Simulation summary

With a collision-limit estimate on PBE0-D3(BJ), we obtain for the gas-phase reaction MnBr(CO)5 → MnBr(CO)4 + CO (remark: not checked against measurements) a log10(k∞,max/s⁻¹) at 200 °C of 4.8, a log10(k∞,max/s⁻¹) at 300 °C of 7.2 and a log10(k∞,max/s⁻¹) at 400 °C of 8.9.
With a collision-limit estimate on ωB97M-V//PBE0-D3(BJ), we obtain for the gas-phase reaction HfCl3(NEtMe) → HfCl3 + NEtMe (remark: not checked against measurements) a log10(k∞,max/s⁻¹) at 200 °C of -24.8, a log10(k∞,max/s⁻¹) at 300 °C of -17.1 and a log10(k∞,max/s⁻¹) at 400 °C of -11.8.
Calculations on the gas-phase reaction Al(iBu)3 → Al(iBu)2 + iBu with a collision-limit estimate on ωB97M-V//PBE0-D3(BJ) (remark: not checked against measurements) yield a log10(k∞,max/s⁻¹) at 200 °C of -16.5, a log10(k∞,max/s⁻¹) at 300 °C of -9.9 and a log10(k∞,max/s⁻¹) at 400 °C of -5.2.
Calculations on the gas-phase reaction CrO2Cl2 → CrO2Cl + Cl with a collision-limit estimate on ωB97M-V//PBE0-D3(BJ) (remark: not checked against measurements) yield a log10(k∞,max/s⁻¹) at 200 °C of -11.9, a log10(k∞,max/s⁻¹) at 300 °C of -6.8 and a log10(k∞,max/s⁻¹) at 400 °C of -3.2.
With a collision-limit estimate on r2SCAN-D4//PBE0-D3(BJ), we obtain for the gas-phase reaction V(O)Me3 → V(O)Me2 + Me (remark: not checked against measurements) a log10(k∞,max/s⁻¹) at 200 °C of -8.6, a log10(k∞,max/s⁻¹) at 300 °C of -3.9 and a log10(k∞,max/s⁻¹) at 400 °C of -0.6.
With a collision-limit estimate on CCSD(T)//PBE0-D3(BJ), we obtain for the gas-phase reaction RhCp(CO)(N2) → RhCp(N2) + CO (remark: not checked against measurements) a log10(k∞,max/s⁻¹) at 200 °C of -5.6, a log10(k∞,max/s⁻¹) at 300 °C of -1.4 and a log10(k∞,max/s⁻¹) at 400 °C of 1.6.
With a collision-limit estimate on CCSD(T)//PBE0-D3(BJ), we obtain for the gas-phase reaction YCp3(AsH3) → YCp3 + AsH3 (remark: not checked against measurements) a log10(k∞,max/s⁻¹) at 200 °C of 12.9.
With a collision-limit estimate on PBE0-D3(BJ), we obtain for the gas-phase reaction In(OtBu)3 → In(OtBu)2 + OtBu (remark: not checked against measurements) a log10(k∞,max/s⁻¹) at 200 °C of -10.8, a log10(k∞,max/s⁻¹) at 300 °C of -5.2 and a log10(k∞,max/s⁻¹) at 400 °C of -1.3.
Calculations on the gas-phase reaction SeCl(NCO) → SeCl + NCO with a collision-limit estimate on ωB97M(2)//PBE0-D3(BJ) (remark: not checked against measurements) yield a log10(k∞,max/s⁻¹) at 200 °C of -10.6, a log10(k∞,max/s⁻¹) at 300 °C of -5.8 and a log10(k∞,max/s⁻¹) at 400 °C of -2.4.
Calculations on the gas-phase reaction SiCl3(dmp) → SiCl3 + dmp (dmp: 3-dimethylaminopropyl) with a collision-limit estimate on ωB97M-V//PBE0-D3(BJ) (remark: not checked against measurements) yield a log10(k∞,max/s⁻¹) at 200 °C of -22.5, a log10(k∞,max/s⁻¹) at 300 °C of -14.9 and a log10(k∞,max/s⁻¹) at 400 °C of -9.5.
With a collision-limit estimate on PBE0-D3(BJ), we obtain for the gas-phase reaction La(SMe)3 → La(SMe)2 + SMe (remark: not checked against measurements) a log10(k∞,max/s⁻¹) at 200 °C of -21.6, a log10(k∞,max/s⁻¹) at 300 °C of -14.4 and a log10(k∞,max/s⁻¹) at 400 °C of -9.3.
With a collision-limit estimate on ωB97M(2)//PBE0-D3(BJ), we obtain for the gas-phase reaction GaH2Et → GaHEt + H (remark: not checked against measurements) a log10(k∞,max/s⁻¹) at 200 °C of -20.6, a log10(k∞,max/s⁻¹) at 300 °C of -14.1 and a log10(k∞,max/s⁻¹) at 400 °C of -9.5.